First-principles data

LiFeO2 (Fd-3m, No. 227), transition: Curie by r2SCAN+U => magnetic energy difference E_disordered − E_ordered 15 meV per spin, local magnetic moment ratio m_disordered/m_ordered 100 %, pressure change ΔP induced by magnetic disorder -0.5 GPa